Computed values

| Crystal | System | Theory | Remark | per-molecule reaction energy ΔEr (from the uncoated surface and gaseous reactant, ΔEr < 0 favorable) [eV] | Work function Φ of the uncoated substrate [eV] |
|---|---|---|---|---|---|
| bare CoSi2(111), ending in a Si-Co-Si trilayer | ordered monolayer of the thiol C12H26S (R-SH → RS* + ½ H2, R = dodecyl), 4.1 molecules per nm², 2 per cell | r2SCAN+rVV10 on rev-vdW-DF2 geometries | not checked against measurements | -2.47 | 5.34 |